1. rhombohedral CoNiO3 in R-3, No. 148, -1.5% biaxial strain in the (0001) plane: DFT (PBEsol) net spin moment 0.20 Bohr magnetons per atom
2. orthorhombic BaPbTi2O6 in Pmm2, No. 25, on the lattice of BaPbSn2O6: DFT (PBEsol) ⟨d_NN⟩ 2.067 Å, ⟨d_NN⟩ (Ti site, 6-fold coordination) 2.069 Å
3. hexagonal MoReS2Se2 in P-6m2, No. 187: PBE+D3(BJ) cell parameter a 3.153 Å, lattice parameter c 12.55 Å, mass per unit volume 7.752 g/cm3, ⟨d_NN⟩ 2.469 Å, shortest Se–neighbor distance in the first coordination shell 2.536 Å, largest Se–ligand distance in the first coordination shell 2.536 Å
4. hexagonal BeAl in P-6m2, No. 187, at 16 GPa: DFT (PBEsol) computed band gap 0.00 eV